Calculated properties

Within strained cells' stresses (r2SCAN), Ag3Sn5P6 in I-43m (temperature: 900, bands: hse06, carriers: electrons, doping: 19) is found to have a longitudinal (P-wave) modulus fed into AMSET of 99 GPa.